{"formula": "Au2CuAgIn4Te8", "sg": "Amm2", "case": "+3% biaxial strain in the (001) plane, other dimensions held", "xc": "N12", "E_strained − E_unstrained [meV atom⁻¹]": 14.84, "mean biaxial stress (tension positive) [GPa]": 2.449}
{"formula": "BaRhIrSn2", "sg": "I-4m2", "case": "+2.4% biaxial strain in the (100) plane", "xc": "DFT-r2SCAN", "N(E) within ~0.2 eV of EF [states/eV per atom]": 0.351, "E_strained − E_unstrained [meV atom⁻¹]": 9.339, "mean biaxial stress (tension positive) [GPa]": 2.448}
{"formula": "Cu3Pt2Ni", "sg": "P3m1", "xc": "optB86b-vdW", "N(E) within ~0.2 eV of EF [states/eV per atom]": 0.910, "spin polarisation in the vicinity of the Fermi level [%]": -36.49, "highest spin moment of any atom [μB]": 0.347}
{"formula": "orthorhombic tridymite (SiO2)", "sg": "C2221", "case": "-1% uniaxial strain along [100]", "xc": "non-SCC DFTB (tight binding)", "E_strained − E_unstrained [meV atom⁻¹]": 0.193, "σ_uniaxial (tensile > 0) [GPa]": -0.443}